Calculated properties

| Formula | Space group | Case | Functional | Remark | Result |
|---|---|---|---|---|---|
| Pca2₁ HfO2 with 18.8% Ce on the cation sites | - | stress-free, single Hf26Ce6O64 special quasirandom structure, collective polarization reversal through the nonpolar tetragonal intermediate | LDA | not checked against measurements | polarisation switching barrier 28.1 meV per formula unit; end-point energy difference of the switching path (final minus initial) at fixed dopant arrangement 1.6 meV per formula unit; half the switched polarization along c 46.3 μC/cm² |
| F-decorated O vacancy near the interface of amorphous Al2O3 on amorphous InGaZn4O7 | - | in the amorphous Al2O3, 1.9 Å away from interface 1 | r²SCAN | one site in one model; a lower structure may be missing; not checked against measurements | F dissociation energy to interstitial F 3.7 Å into a-Al2O3, E_F at the VBM of a-InGaZn4O7 1.53 eV; binding energy (positive if bound) relative to interstitial F 3.7 Å into the amorphous Al2O3, Fermi level at mid-gap of amorphous InGaZn4O7 1.53 eV; F dissociation energy to interstitial F 3.7 Å into a-Al2O3, E_F at the CBM of a-InGaZn4O7 1.53 eV |
| a free-standing (011) film of 8 cation layers cut from polar orthorhombic (Pca21) HfO2 | - | polar axis c, with 1 × (OH⁻ added on the positive face and H⁺ added on the negative face) per 37 Å² cell | HSE06 on r2SCAN+rVV10 geometries | not checked against measurements; sensitive to the arrangement of H | vacuum level difference between the polar faces (positive minus negative) 1.49 eV |
| cubic BAs | F-43m | Se on As's site, charge +1, no free-carrier scattering | HSE06 (partly with r2SCAN force constants) + T-matrix and Boltzmann transport | the same calculation in r2SCAN missed its lab check on dopants that give free carriers | 300 K lattice thermal conductivity at a defect density of 1E17 cm-3 1620 W m⁻¹ K⁻¹; phonon thermal conductivity at 300 K and a defect density of 1 × 10¹⁸ cm⁻³ 1610 W m⁻¹ K⁻¹; lattice heat conductivity for 1 × 10¹⁹ defects per cubic centimeter at 300 K 1460 W m⁻¹ K⁻¹; phonon thermal conductivity at 300 K and a defect density of 1 × 10²⁰ cm⁻³ 842 W m⁻¹ K⁻¹; k_L (300 K, defect conc. 1e21 cm⁻³) 278 W m⁻¹ K⁻¹ |
| amorphous In-Zn oxide (In:Zn = 1:1) | - | O atom (neighbours Zn at 1.96 Å (which has 4 O), In at 2.12 Å (5 O), In at 2.13 Å (5 O), In at 2.23 Å (5 O); 3.53 Å from the defect) at an O vacancy (charge +2; the missing O was bonded to 4 In; nearest metals In at 1.8 Å, In at 2.3 Å, In at 2.7 Å, In at 2.7 Å and In at 3.4 Å) | LAK on r2SCAN geometries | such values missed their lab check; a learned potential made the glass; the structure isn't a minimum in HSE06; includes a lasting rearrangement of the glass | oxygen-17 quadrupolar coupling C_Q -1.77 MHz; η_Q 0.62 |
| epitaxial Ti film lattice-matched in plane to the bare TiN(100) substrate | - | - | PBEsol | the same calculation in r2SCAN+rVV10 missed its lab check on wetting | formation energy per atom of monolayer 1 relative to the unstrained bulk metal (negative = wetting) 0.15 eV; incremental formation energy per atom of layer 2 vs. unstrained bulk metal -0.21 eV; incremental formation energy per atom of layer 3 vs. unstrained bulk metal 0.11 eV; change in surface energy on adding the first monolayer, relative to the bulk metal 0.27 J/m^2; first-layer binding energy per atom with respect to isolated gas-phase atoms (positive if bound) 5.68 eV |
| chlorine-passivated Si(100)-2×1 surface with a single Cl on every dimer atom | - | Ga atom (in C4H10Ga; bonded to 2 C, and to Cl of the surface) of reacted GaEt3 (split into C4H10ClGa (with Cl from the slab, with no bond to the surface) and C2H5 (on Si)), surface concentration Γ = 0.85 nm⁻² | HSE06 ΔSCF on r2SCAN+rVV10 geometries | not checked against measurements; other products may be lower | core-level Ga 2p3/2 binding-energy shift (relative to Ga bonded to 3 C in gaseous GaEt3) -0.09 eV |
| perovskite polymorph of SrSnO3 | - | (001) film, biaxial ε_∥ = +2%, SG Pnma, pc axes a ≤ b, monodomain, 0 K, const. strain | PBEsol | not checked against measurements | mean static relative permittivity 18.5; static k value in the film thickness direction 17.2; static k-value in the a direction 19.2; ε_b(0) 19.2; static ε_r along c 17.2 |
| clean Si(001)-2x1 with its in-plane lattice constant changed by −1.5% | - | reaction Bi (second layer) + Si (top layer) → Bi (top layer) + Si (second layer) (direct exchange between the top two layers; the two bonded atoms swap places directly, with no adatom or vacancy to help), 2.29 nm² supercell | RPBE//r2SCAN+rVV10 | not checked against measurements | Δ_rE -1.60 eV |
| an O dangling bond (backed by one Hf) with added H near the interface of amorphous HfO2 on monolayer WSe2 | - | 1.3 Å into the amorphous HfO2 from interface 1 | HSE06+D3(BJ) | one site in one model; a lower structure may be missing; not checked against measurements | binding energy (positive if bound) relative to interstitial H 5.3 Å into the amorphous HfO2 (Fermi level at the VBM of monolayer WSe2) 2.06 eV; binding energy (positive if bound) relative to interstitial H 5.3 Å into the amorphous HfO2 (Fermi level at mid-gap of monolayer WSe2) 2.36 eV; binding energy (positive if bound) relative to interstitial H 5.3 Å into the amorphous HfO2 (Fermi level at the CBM of monolayer WSe2) 1.89 eV |
| gas-phase electron-impact dissociative ionization e + SnCl(OH) → SnCl⁺ + OH + 2e | - | - | r2SCAN-D4//ωB97X-D3(BJ) | not checked against measurements | thermochemical reaction threshold ΔE(0 K) 11.19 eV |
| reactant complex for gas-phase oxidative addition of HI to Ru(CH2CHCHCH2)(CO)2 to give RuH(CH2CHCHCH2)I(CO)2 | - | 2S+1 = 1 | r2SCAN-D4//ωB97X-D3(BJ) | not checked against measurements | enthalpy change from the free reactants at 298 K -61.1 kJ/mol |